Simulation summary

Formula	Space group	Method	Remark	Result
Ti3Mg2O8	P31c	r2SCAN+rVV10	-	formation energy from the elements -3.26 eV per atom
Sc4CS2	Cmmm	r2SCAN with the coupling to phonons	-	Sommerfeld constant from r2SCAN with any spin-orbit coupling correction included 9.09 mJ/(mol K²)
Ca5VO6	C2/m	r²SCAN	without scattering by spins	lattice thermal conductivity along the a axis at room temperature from the Boltzmann transport equation with r2SCAN 17.66 W/mK; b-axis κl at room temperature obtained by solving the BTE with the r²SCAN functional 16.68 W/mK; lattice thermal conductivity κL in the c direction at room temperature from the phonon BTE with the r2SCAN functional 17.93 W/mK; average lattice thermal conductivity κL at room temperature without isotope scattering (Boltzmann transport equation, r2SCAN) 17.38 W/mK; max. principal κL (300 K, BTE, r2SCAN) 18.68 W/mK
BaCu2O2	I41/amd	r2SCAN+U	-	formation energy from the elements -1.57 eV per atom